Calculated properties

Formula, Symmetry, Theory, Result
Ti4Au3Sn2, "C2/m, No. 12", r²SCAN, states at the Fermi level per eV per atom of its element (Ti 3d) 0.55; states at the Fermi level per eV per atom of its element (Au 5d) 0.060; states at the Fermi level per eV per atom of its element (Sn 5s) 0.021; states at the Fermi level per eV per atom of its element (Sn 5p) 0.11
Ni8RhTe8, Fm-3m, r²SCAN, states at the Fermi level per eV per atom of its element (Ni 3d) 0.95; states at the Fermi level per eV per atom of its element (Rh 4d) 1.08; states at the Fermi level per eV per atom of its element (Te 5s) 0.051; states at the Fermi level per eV per atom of its element (Te 5p) 0.63
BaPd2As2, "P4/mmm, No. 123", r²SCAN, states at the Fermi level per eV per atom of its element (Ba 5d) 0.20; states at the Fermi level per eV per atom of its element (Pd 4d) 0.19; states at the Fermi level per eV per atom of its element (As 4s) 0.027; states at the Fermi level per eV per atom of its element (As 4p) 0.28
Mn2NiRhN, P4/mmm, r²SCAN, states at the Fermi level per eV per atom of its element (Mn 3d) 0.20; states at the Fermi level per eV per atom of its element (Ni 3d) 0.67; states at the Fermi level per eV per atom of its element (Rh 4d) 0.77; states at the Fermi level per eV per atom of its element (N 2p) 0.10
TiV7, "R-3m, No. 166", r²SCAN, states at the Fermi level per eV per atom of its element (Ti 3d) 1.18; states at the Fermi level per eV per atom of its element (V 3d) 1.18
Ho5PdSb2, "Pnma, No. 62", r2SCAN+rVV10, states at the Fermi level per eV per atom of its element (Ho 5d) 0.67; states at the Fermi level per eV per atom of its element (Pd 4d) 0.12; states at the Fermi level per eV per atom of its element (Sb 5s) 0.007; states at the Fermi level per eV per atom of its element (Sb 5p) 0.076
ordered LaPdSb0.5As0.5, "P-6m2, No. 187", r²SCAN, states at the Fermi level per eV per atom of its element (La 5d) 0.40; states at the Fermi level per eV per atom of its element (La 4f) 0.027; states at the Fermi level per eV per atom of its element (Pd 4d) 0.041; states at the Fermi level per eV per atom of its element (Sb 5s) 0.002; states at the Fermi level per eV per atom of its element (Sb 5p) 0.043; states at the Fermi level per eV per atom of its element (As 4s) 0.002
LiScPdAl, F-43m, r²SCAN, states at the Fermi level per eV per atom of its element (Sc 3d) 1.45; states at the Fermi level per eV per atom of its element (Pd 4d) 0.26; states at the Fermi level per eV per atom of its element (Al 3p) 0.97
ScHf3C2Se2, "P3m1, No. 156", r²SCAN, states at the Fermi level per eV per atom of its element (Sc 3d) 0.62; states at the Fermi level per eV per atom of its element (Hf 5d) 0.53; states at the Fermi level per eV per atom of its element (C 2p) 0.065; states at the Fermi level per eV per atom of its element (Se 4p) 0.052
Sr2PtCu3Ge4, "P-4m2, No. 115", r²SCAN, states at the Fermi level per eV per atom of its element (Sr 4d) 0.42; states at the Fermi level per eV per atom of its element (Pt 5d) 0.46; states at the Fermi level per eV per atom of its element (Cu 3d) 0.15; states at the Fermi level per eV per atom of its element (Ge 4s) 0.070; states at the Fermi level per eV per atom of its element (Ge 4p) 0.50
Ta4MnGe, "P4/mcc, No. 124", r²SCAN, states at the Fermi level per eV per atom of its element (Ta 5d) 0.68; states at the Fermi level per eV per atom of its element (Mn 3d) 0.65; states at the Fermi level per eV per atom of its element (Ge 4s) 0.013; states at the Fermi level per eV per atom of its element (Ge 4p) 0.11
Y3PtAl3Sn2, "P-62m, No. 189", r²SCAN, states at the Fermi level per eV per atom of its element (Y 4d) 0.63; states at the Fermi level per eV per atom of its element (Pt 5d) 0.40; states at the Fermi level per eV per atom of its element (Al 3p) 0.28; states at the Fermi level per eV per atom of its element (Sn 5s) 0.036; states at the Fermi level per eV per atom of its element (Sn 5p) 0.18